Computed values

Cd2SeBr2 (I-4m2) was studied in a calculation of effective masses (r²SCAN on HSE06+D3's structure, without spin-orbit coupling), where its mean hole mass equals 1.05 mₑ, its density-of-states mass of the electrons equals 0.23 mₑ, its electron mass in the lightest direction equals 0.22 mₑ, its electron mass in the heaviest direction equals 0.26 mₑ, its electrons' distance to the next band at their edge equals 2.48 eV and its density-of-states mass of the holes equals 2.34 mₑ.